First-principles data

| Formula | System | Functional | Remark | Change in specific resistance relative to the clean grain boundary [fΩ m²] | ASR (area-specific resistance) [fΩ m²] | Mean electron reflectivity [%] | Specific Landauer conductance (per unit area) [×10¹⁵ S/m²] |
|---|---|---|---|---|---|---|---|
| N at the Σ5 (001) twist grain boundary in bcc Mo | interstitial, 1.01 solute atoms per nm² | LAK + Landauer transport | the same calculation in r2SCAN missed its lab check on pure metals' clean boundaries; may not be converged | 0.060 | 1.24 | 59.8 | 0.4806 |
| grain-boundary Co in fcc Cu (Σ13 symmetric tilt, plane (510), axis [001]) | dopant on Cu site, 3.07 dopant atoms/nm² | LDA + Landauer transport | the same calculation in r2SCAN missed its lab check on pure metals' clean boundaries; the functionals differ widely on the added resistance; what a magnetic solute adds depends strongly on the functional; may not be converged | 0.191 | 0.300 | 25.4 | 0.8460 |